First-principles data

* amorphous Ge$_{49}$Se$_{34}$Sb$_{17}$: r²SCAN with HSE06's shift (remark: a learned potential made the glass; this method failed a lab check: Tauc gap, between like materials) theoretical E$_{Tauc}$ 0.472 eV